We ran HSE06 on VNi5 (space group P-1) and found that its mean atomic volume is 10.7 Å^3/atom. When VRuSi (space group I4mm) is calculated with optB88-vdW, the mean atomic volume is 13.1 Å^3/atom. When MgPb3Sn2Se6 (space group C2/m) (pressure: 4 GPa) is calculated with PET-OMat-S (machine-learned potential), the mean atomic volume is 25.9 Å^3/atom. When Ti5MoCN5 (space group P3m1) is calculated with PBEsol, the mean atomic volume is 9.5 Å^3/atom. When DyYV2O8 (space group I-4m2) is calculated with r2SCAN, the mean atomic volume is 13.4 Å^3/atom. When CsLiSnBr4Cl2 (space group C2) (under biaxial strain of -1% in the (001) plane) is calculated with r2SCAN, the mean atomic volume is 35.6 Å^3/atom. When SrPbSb2O4Cl2 (space group Amm2) is calculated with LDA, the mean atomic volume is 17.9 Å^3/atom. We ran PET-OMAD-S (machine-learned potential) on TiNb5In2 (space group I4/mmm) and found that its mean atomic volume is 18.2 Å^3/atom. When TiVWCo (space group Imm2) is calculated with PBEsol, the mean atomic volume is 13.4 Å^3/atom. When NiBi2 (space group C2/m) (at 1.5 GPa) is calculated with HSEsol, the mean atomic volume is 22.1 Å^3/atom. We ran r2SCAN on BaSnN2 (space group I-42d) and found that its mean atomic volume is 18.6 Å^3/atom. We ran PET-OMat-S (machine-learned potential) on TaPt (space group P4/nmm) (-3% biaxial strain in the (100) plane) and found that its mean atomic volume is 16.7 Å^3/atom. When NbW (space group Cmme) is calculated with PBEsol, the mean atomic volume is 16.5 Å^3/atom. We ran r2SCAN on Ni2MnCu (space group C2/c) (remark: not the ground state) and found that its mean atomic volume is 11.6 Å^3/atom. We ran rVV10 on ScAlSb2S6 (space group R3m) and found that its mean atomic volume is 22.7 Å^3/atom. When BaZn5 (space group P6/mmm) is calculated with r2SCAN, the mean atomic volume is 20.8 Å^3/atom. When CaNiAgSi2 (space group I-4m2) is calculated with PBEsol, the mean atomic volume is 16.7 Å^3/atom. When YLu3Zr2P6 (space group Amm2) (under biaxial strain of -1.5% in the (010) plane) is calculated with PET-OMAD-S (machine-learned potential), the mean atomic volume is 19.0 Å^3/atom. We ran optB86b-vdW on Ti4Mo (space group R-3m) and found that its mean atomic volume is 16.4 Å^3/atom. We ran PET-OMAD-S (machine-learned potential) on Cd2SrO3 (space group P-3m1) and found that its mean atomic volume is 14.0 Å^3/atom. When WGe (space group P213) is calculated with HSEsol, the mean atomic volume is 15.0 Å^3/atom. We ran r2SCAN on CsLiGeF6 (space group P312) and found that its mean atomic volume is 16.7 Å^3/atom. When ordered Hg0.8Zn0.2Se0.4Te0.6 (space group R3m) (under biaxial strain of -1% in the (11-20) plane) is calculated with rev-vdW-DF2, the mean atomic volume is 32.7 Å^3/atom. When SrCa2As2 (space group P-3m1) (under biaxial strain of +2.4% in the (0001) plane) is calculated with r²SCAN+D3(BJ)-ATM, the mean atomic volume is 30.6 Å^3/atom.